Crystal & Space group & Case & Functional & Remark & Result \\
\hline
α-SiO$_2$ (cristobalite) (101) with 4.9 surface Si-CH$_3$ moieties per nm² & - & etch step (*O)3Si(CH3) + HF(g) + HF(g) → (*O)2SiF(CH3) + *OH + HF(g) (HF breaking the Si-O back bond, with a second HF as the proton's relay), simulation box with 1.63 nm² in-plane area & rev-vdW-DF2//r2SCAN+rVV10 & r2SCAN+rVV10 missed its lab check on barriers; a higher saddle may lie on the way; the saddle covers only a later part of the step; the saddle covers only part of the step & reverse barrier (from the adsorbed products) 0.02 eV \\
a-InGaO (In:Ga = 2:1) & - & Ga atom (bonded to 5 O; 3.04 Å from the defect) at interstitial H (charge -1; as H on metal; nearest metals Ga at 1.7 Å, In at 1.9 Å, Ga at 3.0 Å, In at 3.2 Å and In at 3.4 Å) & LAK on r2SCAN geometries & such values missed their lab check; a learned potential made the glass; the structure isn't a minimum in HSE06; usually not the lowest form at this charge & quadrupole coupling C_Q of ⁷¹Ga -21.9 MHz \\
aqueous-phase scission of the germanium–oxygen bond in Ge(OGeH$_3$)(OH)$_2$-OGeH$_3$ (a molecular model for GeO$_2$) by H$_2$O$_2$ (whose oxygen–oxygen bond stays intact) & - & plus 3 explicit H2O, etchant conc. 1 M, proceeding associatively & r2SCAN-D4/SMD//B3LYP-D4 & this method missed its lab check & Gibbs energy of the first transition state relative to the separated reactants (Ge-O forms and H transfer, 25 °C) 37.6 kJ/mol; Gibbs energy of the second transition state relative to the separated reactants (H transfer, 25 °C) 36.8 kJ/mol; Gibbs energy of the third transition state relative to the separated reactants (Ge-O breaks, 25 °C) 40.3 kJ/mol \\
reaction ScBr* → Sc* + Br* on Sc/Si-terminated ScSi(010) (axes c < a < b) & - & - & r2SCAN+rVV10//rev-vdW-DF2 & the same calculation in rev-vdW-DF2 missed its lab check & activation barrier from the adsorbed reactant 0.69 eV \\
amorphous InGaZnO4 (cooled at 3 K/ps) & - & O atom (neighbours Ga at 1.77 Å (which has 3 O), Zn at 1.96 Å (4 O), In at 2.19 Å (5 O); 3.48 Å from the defect) at an O vacancy (charge +2; the missing O was bonded to 1 Ga and 2 Zn; nearest metals Zn at 2.2 Å, Ga at 2.7 Å, Zn at 2.8 Å, Zn at 3.0 Å and Ga at 3.5 Å) & LAK on r2SCAN geometries & such values missed their lab check; a learned potential made the glass; includes a lasting rearrangement of the glass & quadrupole coupling C_Q of ¹⁷O -4.10 MHz; field-gradient asymmetry η 0.44 \\
(0001)-oriented beta-Si$_3$N$_4$ with surface concentrations of 6.0 NH$_2$/nm2 and 6.0 NH/nm2 & - & reaction N-SiH(NMe2)2* + NH2 → N-SiH(NMe2)(NMeCH2)* + NH3 (hydrogen abstraction by a radical; following N-H* + SiH(NMe2)3 → N-SiH(NMe2)2* + HNMe2; the grafted Si is bonded to one NH of the surface), simulation box cross-sectional area: 1.50 nm2 & HSE06-D3(BJ)//r2SCAN+rVV10 & not checked against measurements; no other adsorption site was searched & adsorption energy before reaction (negative if bound) -0.07 eV \\
hydroxylated monoclinic HfO2(-111), with 2.3 terminal OH and 2.3 bridging OH per nm² & - & surface Hf atom (bonded to 6 O, and to O of the adsorbate; 1.9 Å below the adsorbate-free surface's top heavy atom; one of 2 alike) beside the adsorbed product of the step Fe(CO)5 → Fe(CO)4* + CO, coverage 0.76 per nm² & r2SCAN+rVV10 & the product may have lower forms & shortest bond length Hf-O 2.01 Å; longest bond length Hf-O 2.24 Å; bond length Hf-O (to the adsorbate) 2.45 Å \\
a Si dangling bond (backed by three N) with added SH near the interface of Si3N4 on the polar faces of GaN & - & 5.1 Å into the amorphous Si3N4 from interface 2, the N face, (000-1), of GaN against Si3N4 & TASK & one site in one model; shallow levels aren't counted; a lower structure may be missing; the passivant also bonds to other atoms; its rebonding leaves an atom further out short of a bond; its depth differs with its charge & stable charge with the Fermi level at the VBM of GaN 2 e; stable charge with the Fermi level at the CBM of GaN 0.00 e \\
TiN (titanium nitride) & #225 & (100) cleavage with Hf replacing Ti atoms at the fracture plane, Hf coverage 2.79 nm⁻², i.e. 1 per 4 surface primitive cells, neutral supercell, 2.12 Å interplanar spacing at the cut, both fracture faces terminated by Ti and N & PBEsol on rescaled r2SCAN geometries & not checked against measurements & change in the relaxed work of separation per Hf atom (its segregation energy from the crystal to the new surface, negative if it embrittles) -0.39 eV; relative change in the relaxed work of separation (from the pure crystal's) -5.9 %; relaxed work of separation (both faces together) 2.80 J/m² \\
bare MgO(100) & - & ordered monolayer of the sulfonic acid C12H26O3S (R-SO3H → RSO3* + H*, R = dodecyl, H* on a surface anion), 3.79 molecules per nm², 1 per cell & optB88-vdW on rev-vdW-DF2 geometries & this kind of calculation missed its lab check; such changes were mostly too negative & change in work function on coating (the step in the vacuum level, with no band bending) 0.82 eV \\
Al$_2$O$_3$ (alumina) & #167 & decohesion at a (01-12) layer of interstitial hydrogen atoms, α-Al2O3-type structure, 4.1 H atoms/nm² = 1 per 2D primitive cell, no net charge, split between atomic layers 1.35 Å apart to give two O-terminated faces & r2SCAN meta-GGA & - & traction (at a rigid opening of 0.25 Å) 33.4 GPa; traction (at a rigid opening of 0.39 Å) 36.8 GPa; traction (at a rigid opening of 0.45 Å) 36.5 GPa; traction (at a rigid opening of 0.65 Å) 32.1 GPa; traction (at a rigid opening of 0.9 Å) 23.9 GPa; traction (at a rigid opening of 1.4 Å) 11.3 GPa \\
gas-phase ligand exchange Nb((CH3)3CN)(N(CH3)2)3 + BCl3 → Nb((CH3)3CN)(N(CH3)2)2Cl + BCl2N(CH3)2 & - & - & transition-state theory with Eckart tunneling on r2SCAN-D4//ωB97X-D3(BJ) & not checked against measurements; in ωB97M-V at 300 °C it's limited by collisions, so only an upper bound; overstated, as the saddle lies below the reactants & log10 of the rate constant in cm³ molecule⁻¹ s⁻¹ (100 °C, high-pressure limit) -9.6; log10 of the rate constant in cm³ molecule⁻¹ s⁻¹ (200 °C, high-pressure limit) -9.6; log10 of the rate constant in cm³ molecule⁻¹ s⁻¹ (300 °C, high-pressure limit) -9.5; log10 of the rate constant in cm³ molecule⁻¹ s⁻¹ (400 °C, high-pressure limit) -9.5 \\
zinc blende gallium arsenide & - & complex of sulfur at the arsenic position and a missing gallium atom (S$_{As}$–V$_{Ga}$), spin state with total moment 2 μB for defect charge 0 and 1 μB for defect charge -1 & HSE06 hybrid DFT & the spin is unsure & mass-weighted displacement ΔQ between the charge states (0/-1) 3.04 amu^½ Å; largest displacement of an atom between the charge states (0/-1) 0.14 Å \\
SiH3(NMe2) adsorbed on bare tetragonal SrTiO3(001), SrO-ended & - & undissociated, 0.83 molecules/nm² & r2SCAN+rVV10 & the real surface's reconstruction is left out & net Bader charge on the adsorbate -0.02 e; vacuum level shift on adsorption 0.91 eV \\
zinc blende boron nitride & - & carbon at the boron position (C$_{B}$), spin state with total moment 0 μB for defect charge +1 and 1 μB for defect charge 0 & HSE06 + one-dimensional multiphonon theory & one charge is never the lowest (negative U); from an extrapolated curve; other routes probably dominate; such values missed their lab check badly, and real capture can be far faster & direct multiphonon capture cross-section at 300 K (electron capture at charge +1) 4.5e-17 cm²; direct multiphonon capture cross-section at 150 K (electron capture at charge +1) 2.7e-17 cm²; direct multiphonon capture cross-section at 450 K (electron capture at charge +1) 1.9e-16 cm²; direct multiphonon capture coefficient at 300 K (electron capture at charge +1) 8.2e-10 cm³/s; activation energy of the capture cross-section near 300 K (electron capture at charge +1) 0.07 eV \\
bare CoSi2(111), ending in a Si-Co-Si trilayer & - & Sn atom (bonded to 2 Cl, and to Si of the surface) of intact adsorbed SnCl4, coverage 0.91 per nm² & PBEsol ΔSCF on r2SCAN+rVV10 geometries & not checked against measurements; partly dissociated, with a bond stretched by over 18%; at best metastable, as a reacted form is lower & core-level Sn 3d5/2 binding-energy shift (relative to Sn bonded to 4 Cl in gaseous SnCl4, after adding the adsorbate-free surface's work function) -3.47 eV \\